Computed values

Formula	Space group	Functional	Result
LuCr2Si2	I4/mmm, No. 139	r²SCAN	modulus of elasticity in shear 67 GPa; modulus of elasticity 166 GPa
K2VAsO5	Pma2, No. 28	r²SCAN	ρ 2.97 g/cc; ΔE vs. competing phases 36 meV/atom; E_coh 4.73 eV/atom
Mn3Co3Si2	Im-3m, No. 229	GGA-PBE	V/N 11 Å3/atom
CuSeO4·H2O	P-1, No. 2	r2SCAN+rVV10	ρ 4.03 g/cc; ΔE vs. competing phases -14 meV/atom; E_coh 3.73 eV/atom